{"formula": "YTi4Cu3O12", "sg": "Im-3, #204", "case": "-0.8% strain applied along the [111] axis", "xc": "PBEsol", "density of states within about 0.4 eV of the Fermi level [states/eV per atom]": 0.343, "largest spin moment on one atom [μB]": 0.001}
{"formula": "AgAsO3", "sg": "R3m, #160", "xc": "GW (G₀W₀@PBE)", "calculated smallest direct gap [eV]": 1.810}
{"formula": "Ni4AuCuSn2", "sg": "R-3m, #166", "case": "+1.5% isotropic strain within the (0001) plane", "xc": "PBEsol", "lattice constant a [Å]": 4.300, "lattice constant c [Å]": 20.68, "density [g/cm³]": 11.03, "mean distance to the nearest neighbour [Å]": 2.522, "shortest distance from Cu to its first shell of neighbours [Å]": 2.494, "longest distance from Cu to its first shell of neighbours [Å]": 2.611}
{"formula": "HfTaC2", "sg": "R-3m, #166", "xc": "PBE", "remark": "doubtful: it includes the strain energy of another functional's geometry", "formation energy [eV per atom]": -0.85}